Simulation summary

We ran PBEsol on tetragonal Zn4SSe2Te (I-4) and found that its E_f is -0.62 eV per atom.

We ran r²SCAN+D3(BJ) on tetragonal Ca2GaSbO6 (I4/m) and found that its volume is 11.4 Å^3/atom.

We ran r2SCAN on rhombohedral Ba3NiO4 (R-3c) and found that its volume is 18.4 Å^3/atom.

We ran r2SCAN on cubic silver tantalate (remark: doubtful: two programs disagree under PBEsol) and found that its lowest Γ-point phonon frequency excluding acoustic modes (imaginary reported as negative) is 18.20 cm^-1.

We ran HSE06 on tetragonal InGa2Al3P6 (P-4m2) (at 1.5 GPa) and found that its computed minimum vertical band gap is 2.307 eV.

When orthorhombic Sc4As3S (Cmmm) ((001) plane strained biaxially by +1%) is calculated with r2SCAN, the largest Sc–ligand distance in the first coordination shell is 2.736 angstrom and the relative change in the (001) interplanar spacing is -0.575 %.

When tetragonal BaAgAl6 (P4/mmm) is calculated with HSE06 (remark: doubtful: it includes the strain energy of another functional's geometry), the E_f is -0.19 eV per atom.

We ran LDA on cubic Bi3FeO (Pm-3m) (at the lattice parameters of Bi3GaO) and found that its net spin moment is 0.51 μB per atom.

We ran PBEsol on rhombohedral MgLa2HfO6 (R-3) and found that its lowest Γ-point phonon frequency excluding acoustic modes (imaginary reported as negative) is -59.50 cm^-1, its direction-averaged optical dielectric constant is 4.791, its mean long-wavelength refractive index is 2.189 and its extraordinary minus ordinary refractive index is -0.107.

When orthorhombic InAlPSb (P222_1) is calculated with LDA (remark: without LO-TO splitting), the ω_max(Γ) is 377 cm^-1.

We ran LDA on orthorhombic Ga3NSb2 (Pmm2) and found that its electronic DOS in a window of about ±0.4 eV centered on the Fermi energy is 0.209 states/eV per atom.

When tetragonal Y2ZrAs3 (I4/mmm) is calculated with PET-OMAD-S (machine-learned potential), the bulk modulus B is 93 GPa.

We ran HSE12s on α-elemental tin (Fd-3m) (applied [110]–[001] shear of +6.75%) and found that its electronic DOS in a window of about ±0.2 eV centered on the Fermi energy is 0.042 states/eV per atom.

We ran HSE06 on tetragonal CuHg2InSe4 (I-42m) (at the lattice parameters of CuHg2GaSe4) and found that its computed minimum vertical band gap is 0.406 eV.

We ran PBEsol on rhombohedral Sn4GeSi3 (R3m) (remark: without LO-TO splitting) and found that its ω_max(Γ) is 432 cm^-1.

We ran PBEsol on tetragonal CsRbF2 (P4/mmm) (remark: without LO-TO splitting) and found that its ω_max(Γ) is 238 cm^-1.